Task: estimate the DFT (PBEsol) result for ZrPbS3 (Pnma, no. 62).
Answer: electronic dielectric constant 10.13, wavenumber of the lowest optical phonon at the Γ point 25 cm⁻¹, highest phonon frequency at Γ with the non-analytical term correction 337 cm⁻¹ and mean polar phonon frequency 83 cm⁻¹